First-principles data

According to r²SCAN, the C_O defect in ordered Hf0.5Zr0.5O2 in Pc (on the O site with 2 Hf + 2 Zr neighbours at a mean 2.19 Å, net spin 0 μB at charge +2 and 1 μB at charge +1, in a metastable form at charge +1) (remark: it has rearranged away from the named sites; one charge is never the lowest (negative U); the host also self-traps holes; such barriers missed their lab check, and real ones can be far lower) has an E_b,p (classical, CC diagram, q = +1 before capture) of 1.95 eV.

At the r2SCAN on r2SCAN+rVV10 geometries level, intact adsorbed BF3 on bare GaN(10-10) (coverage 1.01 per nm²) (remark: partly dissociated, with a bond stretched by over 18%) shows an adsorbate-induced vacuum level shift relative to the adsorbate-free surface of 0.88 eV.

At the DD-PBE0 on HSE06 geometries level, Ca_Hf-Ti_Hf in monoclinic HfO2 (charge -1, spin 1/2, about C1 symmetry, nucleus: O with 3 Hf at 2.05 to 2.13 Å, 2.73 Å from the atom with the most spin) (remark: this charge is never the stable one) shows a ¹⁷O A_iso of -3.94 MHz, an A_dip(¹⁷O) (A∥ = A_iso + 2A_dip) of -3.66 MHz and a local spin population from Voronoi analysis of 0.020 electrons.

At the HSE06 level, C_Si-Na_i in α-quartz SiO2 in P3221 (in its lowest form at each charge) (remark: the pair may not be bound; not checked against measurements) shows a trap level E_t − E_v (+2/+1) of 0.30 eV.

At the r2SCAN+rVV10//rev-vdW-DF2 level, chd adsorbed on Ru(0001) precovered with 0.6 cymene per nm² (1.59 nm² cell, chd: 1,3-cyclohexadiene, cymene: p-cymene) (remark: the same calculation in rev-vdW-DF2 missed its lab check on clean surfaces; the clean surface's cell may differ in width) shows a shift in adsorption energy vs. the clean surface (positive if weaker) of 0.36 eV.

At the r2SCAN+rVV10 on rev-vdW-DF2 geometries level, an ordered monolayer of the phosphonic acid C18H39O3P (R-PO(OH)2 → RPO3* + H2, R = octadecyl) on clean aluminum (111) surface (3.63 molecules per nm², 1 per cell) (remark: this kind of calculation missed its lab check; such changes were mostly too negative; a thicker slab binds a little more weakly) shows an overlayer-induced change in work function ΔW of -1.23 eV.

At the LAK on r2SCAN geometries level, an O atom (bonded to 2 In and 1 Ga; 2.79 Å from the defect) at an O vacancy (charge 0; the missing O was bonded to 2 In and 1 Ga; nearest metals In at 1.4 Å, In at 2.3 Å, Ga at 2.4 Å, In at 3.1 Å and Zn at 3.2 Å) in a-InGaZnO4 obtained at a quenching rate of 3 K ps⁻¹ (remark: such values missed their lab check; a learned potential made the glass) shows a ¹⁷O NMR quadrupolar coupling parameter C_Q of 4.76 MHz.

According to PBEsol, the band of the antisymmetric N-H stretch of hydrogen-bonded NH2 bonded to Hf and Si (mixed with the N-H stretch of weakly hydrogen-bonded NH2 bonded to Hf and Si; one mode per cell) at the reacting site after the step N-H* + HfI4 → N-HfI3* + HI on β-Si3N4(0001) with 6.0 NH2 and 6.0 NH per nm² (1.5 nm² cell) (remark: not checked against measurements; the product may have lower forms; rough, from few k-points) has an IR intensity per cell summed over both in-plane directions of 220 km/mol.